Calculations on a neutral Ge vacancy (site 4 of 8) in SnGe2 [Pmm2] (24-atom cell) with HSE06 yield a DOS near E_F (about ±0.4 eV) of 0.197 states/eV per atom.

Calculations on Zn_{Co} in CoSi2Zr6 [P31m, trigonal] (1/6 substitution) with HSE06 yield a DOS near E_F (about ±0.4 eV) of 0.744 states/eV per atom.

Calculations on Ta_{Ti} in CTi2 [I41/amd, tetragonal] (1/16 substitution) with vdW-DF-cx yield a DOS near E_F (about ±0.4 eV) of 0.551 states/eV per atom.

With MGGAC, we obtain for As_{i}^0 in As2CaLaPd5 [P4/mmm, tetragonal] (periodic cell with 36 atoms) a DOS near E_F (about ±0.4 eV) of 0.363 states/eV per atom.

Calculations on Mo2C [P-31m] with optB86b-vdW yield a DOS near E_F (about ±0.4 eV) of 0.657 states/eV per atom.

Calculations on Mn_{Cu} in AlCuPt2 [P4/mmm, tetragonal] (1/8 substitution) with PBEsol yield a DOS near E_F (about ±0.4 eV) of 0.249 states/eV per atom, a spin polarisation near the Fermi level of -10.62 %, a net spin magnetic moment per cell of 4.011 μ_B and a maximum spin magnetic moment on a single atom of 3.589 μ_B.

Calculations on V_{Ga}^0 in Ga3Mg3PdPt2 [P31m, trigonal] (periodic cell with 27 atoms) with HSE12s yield a DOS near E_F (about ±0.4 eV) of 0.289 states/eV per atom.

Calculations on K_{Sr} in MgPdSrZn [R3m, rhombohedral] (1/13 substitution) with rev-vdW-DF2 yield a DOS near E_F (about ±0.4 eV) of 0.487 states/eV per atom.

With r2SCAN+rVV10, we obtain for N_{C}^0 in CN2Ti2V [I4/mmm, tetragonal] (periodic cell with 30 atoms) a DOS near E_F (about ±0.4 eV) of 0.424 states/eV per atom.

Calculations on La2Pd3AlSi4 [P-4m2] with r2SCAN yield a DOS near E_F (about ±0.4 eV) of 0.326 states/eV per atom.

With PBEsol+SOC, we obtain for AcO6OsRb2 [Fm-3m, cubic] a DOS near E_F (about ±0.4 eV) of 0.415 states/eV per atom.

Calculations on P2RuSc6 [P31m, trigonal] with r2SCAN yield a DOS near E_F (about ±0.4 eV) of 0.965 states/eV per atom.